Simulation summary

[r2SCAN+rVV10] Ba5Nb4O15(0001) (P-3m1) on WSe2(0001) (P63/mmc): separation work = 0.387 J m-2, shortest distance across the interface = 3.40 angstrom, interface dipole potential step ΔV = -0.527 eV
[r2SCAN+rVV10 with HSE06 band edges] Lu2O3(110) (Ia-3)/Ga7Te10(01-12) (R32): E_v(film) - E_v(substrate) = -2.29 eV, E_c(film) - E_c(substrate) = 1.94 eV
[r2SCAN+rVV10 with HSE06 band edges] Ga2Se3(010) (Cc)/DyNiSb(110) (F-43m) (remark: 4f levels left out): E_v(film) - E_v(substrate) = -1.08 eV, E_c(film) - E_c(substrate) = 0.545 eV
[r2SCAN+rVV10 with HSE06 band edges] SrSiO3(11-1) (C2/c)/Cu2ZnGeS4(110) (I-42m): E_v(film) - E_v(substrate) = -3.11 eV, E_c(film) - E_c(substrate) = 1.69 eV
[r2SCAN+rVV10] Y2GeO5(20-1) (C2/c) on La2SiO5(010) (P21/c): separation work = 1.90 J m-2, shortest distance across the interface = 2.24 angstrom, interface dipole potential step ΔV = 0.349 eV
[r2SCAN+rVV10 with HSE06 band edges] monolayer MoSi2N4 stacked on monolayer MoSeS (remark: this method failed a lab check: barrier for holes): E_v(bottom layer) - E_v(top layer) = -0.307 eV
[r2SCAN] Co2Sc6Si (space group P-62m, #189): density ρ = 3.92 g/cm³, formation energy with respect to competing phases = 163 meV/atom, atomisation energy per atom = 4.46 eV per atom, N(E_F) = 0.79 per eV per atom
[r2SCAN+rVV10] PtSe2(0001) (P-3m1) on HfO2(10-1) (P21/c) (remark: this method failed a lab check: work of separation): separation work = 0.497 J m-2
[a learned potential, on a structure that it relaxed and DFT didn't] Bi2PdSr3 (space group Pnma, #62), partner: sapphire(0001): MLIP work of adhesion to sapphire(0001) (MLIP-relaxed, not DFT-relaxed) = 1.11 J m-2, MLIP wetting ratio on sapphire(0001) (MLIP-relaxed structure, no DFT relaxation) = 0.71, interfacial energy with sapphire(0001) (MLIP, on the MLIP-relaxed structure, no DFT relaxation) = 1.64 J m-2
[r2SCAN+rVV10] NiAl(110) (Pm-3m) on Ge(110) (Fd-3m): shortest distance across the interface = 2.42 angstrom, interface dipole potential step ΔV = 0.265 eV
[r2SCAN+rVV10] LaPt2(111) (Fd-3m) on Cu(111) (Fm-3m), lattice match 3: separation work = 2.77 J m-2, shortest distance across the interface = 2.45 angstrom, ΔΦ (film relative to the substrate) = -1.01 eV
[r2SCAN] Os on Ge(111): energy per unit interface area = 1.58 J m-2
[r2SCAN with HSE06 band edges] CoSi2/BAs(001) metal-semiconductor junction (remark: this method failed a lab check: a barrier's change between two contacts on one III–V crystal; this method failed a lab check: a barrier's change between two nitrides or other such compounds on Si or Ge): n-type Schottky barrier height = 1.62 eV, p-type Schottky barrier height = 0.143 eV
[r2SCAN+rVV10] Sb(0001) (R-3m) on In6WO12(11-20) (R-3): shortest distance across the interface = 2.11 angstrom, interface dipole potential step ΔV = -0.0832 eV
[r2SCAN+rVV10] Ni3P(110) (I-4) on Cu2ZnGeS4(110) (I-42m) (remark: this method failed a lab check: work of separation): separation work = 1.07 J m-2
[r2SCAN+rVV10] Cu2SiSe3(010) (Cc) on TiNb3O6(10-11) (R-3): separation work = 1.15 J m-2, shortest distance across the interface = 1.67 angstrom, interface dipole potential step ΔV = 1.06 eV
[r2SCAN+rVV10 with HSE06 band edges] Ba2ZrS4(110) (I4/mmm)/WSe2(0001) (P63/mmc): E_v(film) - E_v(substrate) = -1.07 eV, E_c(film) - E_c(substrate) = -1.12 eV
[r2SCAN+rVV10] LaMg(111) (Pm-3m) on KO(111) (Cmce): shortest distance across the interface = 1.98 angstrom, interface dipole potential step ΔV = 3.60 eV
[r2SCAN+rVV10] CaCN2(01-12) (R-3m) on Si(100) (Fd-3m): separation work = 0.825 J m-2, shortest distance across the interface = 1.94 angstrom, interface dipole potential step ΔV = -2.42 eV
[r2SCAN+rVV10 with HSE06 band edges] C2221 BaNb2O6(010) on Fm-3m K2S(110): E_v(film) - E_v(substrate) = -2.50 eV, E_c(film) - E_c(substrate) = -1.51 eV
[r2SCAN+rVV10] AgGaTe2(110) (I-42d) on HfS3(001) (P21/m): separation work = 0.207 J m-2, shortest distance across the interface = 3.59 angstrom, interface dipole potential step ΔV = 0.0266 eV
[r2SCAN+rVV10] Pt(111) (Fm-3m) on MgTiO3(0001) (R-3): shortest distance across the interface = 2.55 angstrom, interface dipole potential step ΔV = 2.02 eV
[r2SCAN+rVV10] CaSnF6(01-12) (R-3) on RuAs2(010) (Pnnm): separation work = 0.610 J m-2, shortest distance across the interface = 2.32 angstrom, interface dipole potential step ΔV = 0.371 eV
[r2SCAN+rVV10] Ge3N4(10-10) (P31c) on Ge(110) (Fd-3m): separation work = 2.54 J m-2, shortest distance across the interface = 1.84 angstrom, interface dipole potential step ΔV = 0.211 eV
[r2SCAN+rVV10] Zr9S2(001) (I41/amd) on W(100) (Im-3m), lattice match 2: separation work = 5.21 J m-2, shortest distance across the interface = 2.71 angstrom, ΔΦ (film relative to the substrate) = -0.743 eV
[r2SCAN+rVV10 with HSE06 band edges] MgTe(11-20) (P63mc)/ZrO2(001) (P42/nmc): E_v(film) - E_v(substrate) = 3.01 eV, E_c(film) - E_c(substrate) = 0.427 eV
[r2SCAN+rVV10 with HSE06 band edges] Sn(100) (I41/amd)/Sr4As2O(001) (I4/mmm), lattice match 2 (remark: this method failed a lab check: a barrier's change between two metals on one substrate): n-type Schottky barrier height = 0.443 eV, p-type Schottky barrier height = 1.30 eV
[r2SCAN+rVV10] SiSe2(010) (Ibam) on RbSmO2(10-14) (R-3m), lattice match 3: separation work = 0.249 J m-2, shortest distance across the interface = 2.93 angstrom, interface dipole potential step ΔV = 0.476 eV
[r2SCAN+rVV10] Fm-3m LaH2(111) on P63/mmc Ti(10-11), fit 3: separation work = 2.12 J m-2, shortest distance across the interface = 1.94 angstrom, ΔΦ (film relative to the substrate) = -1.40 eV
[r2SCAN+rVV10] ZrGe(001) (Pnma) on YNi2(110) (Fd-3m): separation work = 3.18 J m-2, shortest distance across the interface = 2.21 angstrom, ΔΦ (film relative to the substrate) = -0.207 eV
[r2SCAN+rVV10] Ni3Ge(110) (Pm-3m) on Sc2O3(110) (Ia-3) (remark: this method failed a lab check: work of separation): separation work = 2.38 J m-2
[r2SCAN+rVV10] PtSe2 on MoSTe: binding energy per unit area = 16.7 meV/Å², vdW gap width = 3.70 angstrom, potential step due to the interface dipole = 0.241 eV